DFT results

crystal & space group & case & theory & remark & result \\
\hline
alpha-quartz GeO2 & P3121 & Y–F complex (YGe–FO), charge +1, spin 1/2, about C1 symmetry, nucleus: Ge with 4 O at 1.71 to 1.77 Å, 4.03 Å from the atom with the most spin & DD-PBE0 on HSE06 geometries & - & nuclear quadrupole coupling constant C_Q of ⁷³Ge 30.6 MHz; net spin within the atom's Voronoi cell 0.000 electrons \\
cubic Y2O3 & - & Ge–Ge complex (GeY–GeY), charge -1, spin 1/2, on the Y site with 6 O at a mean 2.28 Å and the Y site with 6 O at a mean 2.28 Å, about C1 symmetry, nucleus: Ge with 3 O at 1.92 to 2.03 Å, part of the defect, 3.73 Å from the atom with the most spin & DD-PBE0 on HSE06 geometries & this charge is never the stable one & nuclear quadrupole coupling constant C_Q of ⁷³Ge 64.3 MHz; net spin within the atom's Voronoi cell 0.001 electrons \\
wurtzite GaN & P63mc & Ge–Fe complex (GeGa–FeGa), charge +1, spin 5/2, about Cs symmetry, nucleus: Ge with 4 N at 1.88 Å, part of the defect, 3.2 Å from the atom with the most spin & HSE06 & - & nuclear quadrupole coupling constant C_Q of ⁷³Ge -2.35 MHz; electric field gradient asymmetry parameter 0.52; net spin within the atom's Voronoi cell 0.008 electrons; spin-up minus spin-down s occupation in the atom's PAW sphere 0.001 electrons; p-projected spin magnetization within the atom's PAW sphere 0.004 electrons; d-projected spin magnetization within the atom's PAW sphere 0.002 electrons \\
monoclinic ZrO2 & P21/c & Ge on Zr's site next to Ti on Zr's site, charge +1, spin 1/2, about C1 symmetry, nucleus: Ge with 5 O at 1.86 to 1.97 Å, part of the defect, 2.82 Å from the atom with the most spin & HSE06 & a lower, rearranged state exists & nuclear quadrupole coupling constant C_Q of ⁷³Ge -25.7 MHz; electric field gradient asymmetry parameter 0.43; net spin within the atom's Voronoi cell -0.005 electrons; spin-up minus spin-down s occupation in the atom's PAW sphere -0.001 electrons; p-projected spin magnetization within the atom's PAW sphere -0.003 electrons; d-projected spin magnetization within the atom's PAW sphere -0.001 electrons \\
wurtzite AlN & P63mc & Ge on Al's site next to Zr on Al's site, charge -1, spin 1/2, about Cs symmetry, nucleus: Ge with 3 N at 1.98 to 2.00 Å and 1 Zr at 2.60 Å, part of the defect, 2.6 Å from the atom with the most spin & DD-PBE0 on HSE06 geometries & - & nuclear quadrupole coupling constant C_Q of ⁷³Ge 68.2 MHz; net spin within the atom's Voronoi cell 0.129 electrons \\
beta-Si3N4 & P63/m & Ge on Si's site next to Ge on Si's site, charge -1, spin 1/2, about C1 symmetry, nucleus: Ge with 4 N at 1.87 to 1.93 Å, part of the defect and with the most spin & HSE06 & this charge is never the stable one; the sign means little, as η is near 1 & nuclear quadrupole coupling constant C_Q of ⁷³Ge 25.2 MHz; electric field gradient asymmetry parameter 1 \\